Calculated properties

1. reaction Ta(HN(CH3)2)(N(CH3)2)4N* → Ta(N(CH3)2)4N* + HN(CH3)2* on N-terminated ε-TaN(10-11): RPBE//rev-vdW-DF2 activation barrier from the adsorbed reactant 0.05 eV
2. Si–O bond cleavage in Si(OSiH₃)(OH)₂-OH (a cluster model of SiO₂) by H₂F₃⁻ in aqueous solution, 1 M etchant, 3 more waters treated explicitly, associative channel: ωB97M-V/C-PCM//B3LYP-D4 (remark: this method missed its lab check; the change with temperature is unreliable) log10 of the Eyring rate per bond in s⁻¹ (80 °C, 1 mol/L of etchant) 4.2
3. reaction of [Rh(H₂O)₆]³⁺ with C₂H₂N₃⁻ in water to give [Rh(C₂H₃N₃)(OH)(H₂O)₄]²⁺ and H₂O, ligand, in any protonation state: 1,2,4-triazole: ωB97M-V/C-PCM//B3LYP-D4 with no outer waters (remark: the same calculation in ωB97M-V/SMD missed its lab check) log10 of the binding constant at 25 °C 39.0
4. iridium monosilicide (No. 62), interstitial sulfur (Sᵢ) diffusion, migration through the Si site with S kicking out its occupant, in the [001] direction of maximum diffusivity, H₂S/H₂ atmosphere at 1 bar per gas, extrapolated from infinite dilution without compound formation: r2SCAN+rVV10 + harmonic transition-state theory on rescaled r2SCAN geometries and vibrations (remark: not checked against measurements; one saddle of the network is mostly a move of host atoms, with an assumed prefactor) log10 of the permeability in atoms/(m s) (100 °C) -45.4, log10 of the permeability in atoms/(m s) (400 °C) -16.4, log10 of the permeability in atoms/(m s) (800 °C) -2.9
5. indium adatom on magnesium (0001): r2SCAN+rVV10 distance to the nearest Mg atom (at the easiest hop's saddle) 3.03 Å, height above the clean surface's outermost atom (at the easiest hop's saddle) 2.38 Å, magnitude of its Hirshfeld spin moment (at the easiest hop's saddle) 0.00 μB
6. tantalum carbide (No. 225), point defect Iᵢ, ground-state site, kick-out geometry with I on the C site, I neighbors: 6 Ta and 12 C, matrix C shifted off-lattice: r²SCAN shortest I-Ta distance 2.58 Å, shortest I-C distance 2.93 Å, distance of I from the nearest ideal C site (a vacated one) 0.22 Å
7. reaction of gaseous Al(CH₃)F₂ with Al(CH₃)₃ to give two molecules of Al(CH₃)₂F: r2SCAN-D4//ωB97X-D3(BJ) (remark: not checked against measurements) reaction enthalpy at 298 K -13.5 kJ/mol
8. CH₃N(CH₃)CHCH on the Al-terminated (100) surface of NiAl: rev-vdW-DF2 shortest bond from adsorbate C to surface Al 2.01 Å, shortest bond from adsorbate N to surface Al 2.06 Å, C-C bond length within the adsorbate 1.53 Å, longest C-N bond length within the adsorbate 1.55 Å
9. CF* → C* + F* on N-precovered Ru(0001) (5.9 N atoms/nm²), lateral cell area: 1.02 nm²: harmonic transition-state theory on r2SCAN+rVV10//rev-vdW-DF2 (remark: the same calculation in rev-vdW-DF2 missed its lab check on clean surfaces' barriers) log10 of the forward rate constant in s⁻¹ (200 °C) -3.6, log10 of the forward rate constant in s⁻¹ (300 °C) -0.7, log10 of the forward rate constant in s⁻¹ (400 °C) 1.3, log10 of the backward rate constant in s⁻¹ (300 °C, per site at unit coverages) 2.1
10. copper dialuminide (No. 140), pair of substitutional ruthenium (replacing copper) and interstitial oxygen atoms, θ-phase supercell with 96 lattice sites: PBEsol on rescaled r2SCAN geometries (remark: not checked against measurements) binding energy (of the most stable configuration found, positive if they attract) 0.122 eV
11. Ga-Zn-O in the amorphous phase (Ga:Zn at. ratio 1:1), Zn atom (bonded to 4 O; 3.81 Å from the defect) at an O vacancy (charge +2; the missing O was bonded to 2 Ga and 1 Zn; nearest metals Zn at 2.0 Å, Ga at 2.2 Å, Ga at 2.9 Å, Zn at 3.3 Å and Ga at 3.5 Å): LAK on r2SCAN geometries (remark: such values missed their lab check; a learned potential made the glass; the sign means little, as η is near 1) quadrupole coupling C_Q of ⁶⁷Zn 22.2 MHz
12. platinum dialuminide (No. 225), suspended (110)-oriented film, 2.92 nm in thickness,, 14-layer slab: RPBE on rescaled r2SCAN geometries (remark: this method missed its lab check on elements' work functions) work function 4.41 eV
13. Ge(111)-H surface (one H on each top Ge atom) at an adsorbed HF coverage of 0.8 per nm², reaction HF(g) → HF(surface, split or whole), A = 1.25 nm² per surface cell: HSE06//r2SCAN+rVV10 (remark: r2SCAN+rVV10 missed its lab check on metals; a rebuilt layer, which a real surface needn't reach) mean reaction energy (from zero up to this coverage) 0.48 eV
14. a-LaAlO₃, one Ne atom: r2SCAN on r2SCAN+rVV10 geometries (remark: not checked against measurements; a learned potential made the glass; in some cells the top is approximate, as no saddle converged) barrier to permeation (highest point of the easiest path through the glass, relative to the free gas, median over 5 cells) 1.95 eV
15. rutile TiO2 (P42/mnm), Cr on Ti's site, net spin 2 μB at charge 0 and 3 μB at charge -1: r²SCAN (remark: depends on the cell's size; the host also self-traps holes; such energies were too low in their lab check) vertical photoionization energy (hole release from charge 0) 1.54 eV
16. alpha-alumina, vanadium atom occupying an aluminum lattice site, charge 0, spin 1, about C3 symmetry, nucleus: O with 3 Al at 1.84 to 1.97 Å and 1 V at 1.95 Å, 1.95 Å from the atom with the most spin, mean of 3 alike: HSE06 isotropic ¹⁷O hyperfine coupling a 3.34 MHz, axial ¹⁷O hyperfine coupling b (A∥ = a + 2b) -1.29 MHz, quadrupole coupling eQVzz/h of ¹⁷O 2.03 MHz, field-gradient asymmetry η 0.68, net spin on the atom (in its Voronoi cell) 0.031 electrons, net s spin on the atom (in its PAW sphere) -0.001 electrons
17. O-doped wurtzite Al₀.₇₅Sc₀.₂₅N with O on 6.25% of anion sites and charge-compensating vacancies on 2.08% of cation sites, Al₃₅Sc₁₂N₄₅O₃ SQS (one configuration), (0001) film strained biaxially by -2%, homogeneous +P to -P or reverse switching through the layered hexagonal structure: GGA-PBEsol spontaneous polarization (half the charge switched along c) 122.8 μC/cm²
18. (0001) face of beta-Si₃N₄ bearing 6.0 NH₂ and 6.0 NH species per square nanometre, C atom (in a molecule with no bond to the surface; bonded to H, 2 C and Hf; one of 8 alike) of intact adsorbed Hf(MeCp)2Me(OMe), θ = 0.67 nm⁻²: r2SCAN on r2SCAN+rVV10 geometries Bader charge of C (ground state) -0.18 e, Bader charge of C (with the core hole, counting its charge) -1.29 e, adsorbate's gain of Bader electrons with the core hole (which overstates the charge transfer) 0.05, range of the initial-state C 1s shifts over the like atoms (highest less lowest) 0.21 eV
19. HfN (Fm-3m), La on Hf's site, rich limits set by the pure elements or spontaneous vacancies, ignoring other compounds: optB86b-vdW on r2SCAN geometries (remark: not checked against measurements) solution energy (Hf-rich, La from bulk La) 1.66 eV, solution energy (N-rich, La from bulk La) 0.00 eV
20. monoclinic hafnium oxide (No. 14), S_O-Hᵢ, 3-fold Hf-coordinated O site, mean distance 2.08 Å, total magnetic moment 1 μB for q = 0 and 0 μB for q = -1: HSE06 (remark: one charge is never the lowest (negative U); the host also self-traps holes; from an extrapolated curve; such barriers missed their lab check, and real ones can be far lower) classical capture barrier from the configuration-coordinate curves (hole capture at charge -1) 0.44 eV
21. wurtzite gallium nitride, point defect K_Ga, charge -1, spin 1/2, about Cs symmetry, nucleus: N with 3 Ga at 1.94 to 1.96 Å and 1 K at 2.33 Å, with the most spin: r2SCAN on HSE06 geometries (remark: in a test radical the isotropic part was over 25% off the all-electron value) isotropic ¹⁴N hyperfine coupling a 54.6 MHz, axial ¹⁴N hyperfine coupling b (A∥ = a + 2b) 37.5 MHz
22. reaction Ir(C2H4)2(acac)* → Ir(C2H4)(acac)* + C2H4* on Ir(111) precovered with 2.5 acac per nm², 1.61 nm² cell, acac: acetylacetonate: harmonic transition-state theory on optB88-vdW//rev-vdW-DF2 (remark: the same calculation in rev-vdW-DF2 missed its lab check on clean surfaces' barriers; the barrier may be far too high, as the path may not begin at the reactant's lowest pose; may be too fast, as any rise to the separated fragments isn't counted) log10 of the forward rate constant in s⁻¹ (200 °C) -6.4, log10 of the forward rate constant in s⁻¹ (300 °C) -3.5, log10 of the forward rate constant in s⁻¹ (400 °C) -1.4, log10 of the reaction probability per collision from the gas (300 °C, if the layer doesn't block it) -11.9
23. Pca2₁ HfO₂ with Sr on 3.12% and Mo on 3.12% of the cation sites, fully relaxed, single Hf₃₀SrMoO₆₄ SQS: LDA (remark: not checked against measurements) mean optical permittivity 5.31
24. bilayer of GaSe-type Ga2SSe (S-Ga-Ga-Se from the bottom) on HfS2 in AbC BccB stacking, stacking listed bottom to top, anions in uppercase, layers strained to a common in-plane lattice constant: HSE06-D3(BJ) on r2SCAN+rVV10 geometries (remark: not checked against measurements) electrostatic potential step (vacuum above minus below) 198.2 mV